At the PBE0-D3(BJ)//ωB97X-D3(BJ) level, the gas-phase dissociative ionization e⁻ + Ir(dmae)2 → Ir(dmae) + dmae⁺ (rearranged) + 2 e⁻ (dmae: 2-dimethylaminoethoxo) (remark: not checked against measurements) shows a thermochemical threshold energy at 0 K of 10.64 eV.
According to DFT-PBEsol, In-doped rutile TiO$_{2}$ with 2 In replacing Ti and 2 interstitial H per 8 formula units (lowest arrangement found, stress-free, space group Ima2, the ideal rutile cell's axes a ≤ b, single domain at 0 K and fixed strain) (remark: the same calculation in r2SCAN+rVV10 missed its lab check; undoped rutile TiO2 comes out much too soft) has a mean static permittivity of 43.6, a static permittivity along a of 42.3, a static permittivity along b of 42.3 and a static permittivity along c of 46.1.
At the DFT-HSE06 level, Ga-for-N substitution in a suspended h-BN monolayer (remark: such sites, shapes and spins missed their lab check) shows a net spin moment (charge -1) of 1 μB, a distance from the Ga atom to its nearest neighbour, B (charge -1) of 2.07 Å and a Bader charge of the Ga atom (charge -1) of 0.08 e.
At the r²SCAN+rVV10 level, tetragonal HfO$_{2}$ (P42/nmc) with Si on 6.25% of cation sites in a layer-by-layer filling of adjacent cation planes normal to the polar phase's c axis (relaxed lattice, Hf$_{30}$Si$_{2}$O$_{64}$ simulation cell) (remark: the tetragonal cell is distorted, and is tetragonal only on average) shows an effective coordination number of Si of 4.0, a mean bond length of Si of 1.663 Å, an effective coordination number of Hf of 6.5, a mean bond length of Hf of 2.127 Å, an effective coordination number of O of 3.0 and a mean bond length of O of 2.066 Å.
At the RPBE//rev-vdW-DF2 level, MoO(NH$_{2}$)Cl$_{2}$* + H* → MoO(NH$_{2}$)Cl* + HCl* on the Mo/N-terminated β-Mo$_{2}$N(001) surface (remark: the program warned about an electronic state; only an estimate, as no saddle converged) shows an activation barrier from the separately adsorbed reactants of 2.51 eV.
According to DFT-r2SCAN, Hf-site Sr in hafnium zirconium oxide (HfZrO$_{4}$) in Pc (ordered alloy, lowest-energy configuration for each charge state) (remark: not checked against measurements) has a lowest principal value of the elastic dipole (positive if it expands the crystal) (charge 0) of 15.3 eV, a middle principal value of the elastic dipole (positive if it expands the crystal) (charge 0) of 18.8 eV and a highest principal value of the elastic dipole (positive if it expands the crystal) (charge 0) of 25.1 eV.
According to B3LYP-D4/C-PCM, TS1 for Si–O cleavage by H$_{3}$PO$_{4}$ in the SiO$_{2}$ cluster model SiF$_{3}$-OSi(OH)F$_{2}$ in aqueous solution (3 further explicit waters, etchant at 1 mol/L, associative path; at this point: Si-O forms and H transfer) (remark: the vibrations don't confirm a saddle) has a Si-O distance (bond to the leaving group) of 1.605 Å, a Si-O distance (forming bond) of 2.384 Å and an angle between the forming bond and the bond to the leaving group of 82 degrees.
According to r²SCAN molecular dynamics, the recoil ejection of OH from the surface of hydroxylated monoclinic HfO2(001), with 7.6 bridging OH per nm² (individual trajectory after a 7.952 eV surface-normal kick toward the vacuum on OH as a whole, linked to the slab by 2 O–Hf bonds, its O located 0.51 Å below the uppermost atom, 1.06 nm² cell at 0 K) has a force pulling the OH back (at 5.79 fs) of 3.07 eV/Å, a force pulling the OH back (at 12.15 fs) of 2.93 eV/Å, a force pulling the OH back (at 19.34 fs) of 2.20 eV/Å, a force pulling the OH back (at 26.09 fs) of 1.66 eV/Å, a force pulling the OH back (at 35.02 fs) of 1.22 eV/Å and a force pulling the OH back (at 45.38 fs) of 0.76 eV/Å.
According to B2GP-PLYP-D3(BJ)//ωB97X-D3(BJ), the gas-phase dissociative electron attachment e⁻ + TeCl(NEtMe) → Te(NEtMe) + Cl⁻ (remark: not checked against measurements) has a thermochemical threshold energy at 0 K of -0.84 eV.
At the RPBE//r²SCAN+rVV10 level, the reaction PH* → P* + H* (decomposition of an adsorbed fragment; the group's H moves to a surface Ge atom that is bonded to its site) bridging neighbouring atoms of two dimers in one row (Ge and Ge) on otherwise bare Si(001)-2×1 with a single-atomic-layer Ge termination (slab model with a 2.36 nm² lateral cell) (remark: r2SCAN+rVV10 missed its lab check on barriers; other bonds change too; the path was followed in a higher electronic state; the surface rearranged as it relaxed) shows an activation barrier (from the start of the path) of 1.29 eV and a reverse barrier of 0.51 eV.
At the harmonic transition-state theory on optB88-vdW//rev-vdW-DF2 level, the step H$_{2}$* + O* → OH* + H* on the (321) facet of Mo (remark: the same calculation in rev-vdW-DF2 missed its lab check on barriers) shows a log10 of the forward rate constant in s⁻¹ (200 °C, per site at unit coverages) of 3.2, a log10 of the forward rate constant in s⁻¹ (300 °C, per site at unit coverages) of 4.9, a log10 of the forward rate constant in s⁻¹ (400 °C, per site at unit coverages) of 6.1 and a log10 of the backward rate constant in s⁻¹ (300 °C, per site at unit coverages) of 2.9.
At the HSE06 on r²SCAN geometries (VASP) level, Si on C's site at the triple Shockley stacking fault (5,3) on (0001) in SiC in P63mc (4H polytype, Zhdanov numbers counted towards the Si face, charge 0) (remark: not checked against measurements) shows a segregation energy (on the site nearest the fault plane, negative if bound, from the bulk's cubic site) of 0.006 eV.
At the r²SCAN+rVV10 level, the etch step (*O)SiF3 + CF4(g) → *OCF3 + SiF4(g) (CF4 breaking the last Si-O back bond; once the site has reacted with 2 HF) on a-SiO$_{2}$ (4.1 OH/nm²) (reaction site: Si, initial bonds to F: 1.56, 1.57 and 1.57 Å, to O: 1.60 Å, bond broken: 1.60 Å, cell area: 1.45 nm²) (remark: this method missed its lab check on barriers; one patch of a glass that a learned potential made; one site of one small amorphous model; the surface is metastable, as it has a lower form) shows an activation barrier (from the adsorbed state) of 2.78 eV, a transition-state energy (relative to the separated reactants) of 2.47 eV, a reverse barrier (from the adsorbed products) of 2.69 eV and an overall barrier (largest rise from any state to a later one, desorption included) of 2.78 eV.
According to rev-vdW-DF2//r²SCAN+rVV10, a full inhibitor layer of pivalic acid (bound by tBuCOOH → C5H9O2* + ½ H2) on bare Cu(111) surface (grafting density 3.4 molecules/nm², 1.48 nm² simulation cell) (remark: r2SCAN+rVV10 missed its lab check on layers' densities and losses) has a mean reaction energy per molecule of -0.67 eV and a reaction energy of putting back the most weakly held molecule of -0.54 eV.
According to DFT-r2SCAN, a Zn atom (bonded to 4 O; to 5 O without the defect; 2.41 Å from the defect) at an O vacancy (charge 0; the missing O was bonded to 2 In and 2 Zn; nearest metals In at 1.6 Å, In at 1.9 Å, Zn at 2.4 Å, Zn at 3.1 Å and Ga at 3.6 Å) in low-density amorphous InGaZnO$_{4}$ (5.53 g/cm³) (remark: not checked against measurements; a learned potential made the glass; with the core hole its sign may differ) has an initial-state Zn 1s binding-energy shift (relative to its element's mean in the defect-free film) of 0.18 eV and an initial-state Zn 1s binding-energy shift (relative to the same atom without the defect) of 0.45 eV.
According to DFT-PBEsol, titanium nitride (TiN) in Fm$\bar{3}$m (under [100] uniaxial tensile stress) (remark: not checked against measurements; in r2SCAN an instability sets in before the peak) has an engineering tensile strain at the peak stress of 15 %.